Calculated properties

1. ordered SnSe0.5S1.5 (R-3m), +2.4% (0001) biaxial strain, out-of-plane dimension fixed: HSE theoretical smallest direct gap 1.577 eV